DFT results

- TiV<sub>2</sub> [P6<sub>3</sub>/mmc]: HSE06 (remark: doubtful: it includes the strain energy of another functional's geometry) E<sub>form</sub> 0.10 eV per atom
- BaPt<sub>2</sub>GeBi [P2<sub>1</sub>/m]: PET-OMat-S (machine-learned potential) E<sub>form</sub> -0.68 eV per atom
- MnFe<sub>2</sub>Co<sub>4</sub>Pd<sub>2</sub> [P3m1]: PET-OMat-S (machine-learned potential) E<sub>form</sub> 0.09 eV per atom
- Ti4Ta3NbC8 [C2/m]: HSE06 E<sub>form</sub> -0.93 eV per atom
- ordered AlAs<sub>0.6</sub>Sb<sub>0.4</sub> [R3m]: r2SCAN+SOC (remark: doubtful: it includes the strain energy of another functional's geometry) E<sub>form</sub> -0.44 eV per atom
- Y<sub>6</sub>MoO<sub>12</sub> [R-3]: r2SCAN+D3(BJ) E<sub>form</sub> -3.61 eV per atom
- ordered Ga<sub>0.75</sub>Al<sub>0.25</sub>P<sub>0.5</sub>Sb<sub>0.5</sub> [Pmm2]: PBEsol E<sub>form</sub> -0.21 eV per atom
- K<sub>2</sub>AgSb [Cmcm]: SevenNet-l3i5 (machine-learned potential) E<sub>form</sub> -0.43 eV per atom
- In<sub>3</sub>Ga<sub>2</sub>N<sub>2</sub>Sb<sub>3</sub> [C2]: r²SCAN E<sub>form</sub> -0.08 eV per atom
- V<sub>2</sub>Rh<sub>3</sub> [Immm]: PET-OMAD-S (machine-learned potential) E<sub>form</sub> -0.35 eV per atom
- LiCdPSe4 [I-4]: r2SCAN+D3(BJ) E<sub>form</sub> -0.58 eV per atom
- Ag<sub>3</sub>Cu<sub>7</sub> [Pmmm]: r²SCAN E<sub>form</sub> 0.05 eV per atom
- Cd3SSeTe [P63mc]: mBEEF (remark: doubtful: it includes the strain energy of another functional's geometry) E<sub>form</sub> -0.63 eV per atom
- Hf<sub>3</sub>Zr<sub>3</sub>GeSi<sub>2</sub> [P-62m]: HSE06 E<sub>form</sub> -0.72 eV per atom
- Sr<sub>3</sub>Au<sub>2</sub>Ga<sub>4</sub> [C2/m]: MACE-MPA-0 (machine-learned potential) E<sub>form</sub> -0.60 eV per atom
- Ru<sub>3</sub>Ir<sub>2</sub>Co<sub>5</sub> [P3m1]: optPBE-vdW (remark: doubtful: it includes the strain energy of another functional's geometry) E<sub>form</sub> 0.10 eV per atom
- copper zinc silicon sulfide [Pmn2<sub>1</sub>]: r²SCAN E<sub>form</sub> -0.69 eV per atom
- Rb2WClI4Br [I4mm]: mBEEF E<sub>form</sub> -1.00 eV per atom
- Cd<sub>2</sub>HgSeTe<sub>2</sub> [P3m1]: vdW-DF3-opt1 E<sub>form</sub> -0.30 eV per atom
- AuIn<sub>4</sub>Sb [R-3m]: r²SCAN E<sub>form</sub> -0.13 eV per atom
- ordered Zn<sub>0.375</sub>Cd<sub>0.625</sub>S [Pm]: PBEsol E<sub>form</sub> -0.68 eV per atom
- Zr<sub>2</sub>VN<sub>2</sub> [C2/m]: LDA (remark: doubtful: it includes the strain energy of another functional's geometry) E<sub>form</sub> -1.70 eV per atom
- ZnRe2O8 [P-3m1], sheet, 1 layer: r2SCAN+D3(BJ) E<sub>form</sub> -1.59 eV per atom
- Ti<sub>4</sub>NbGe<sub>3</sub> [I4/mcm]: PET-OMAD-S (machine-learned potential) E<sub>form</sub> -0.70 eV per atom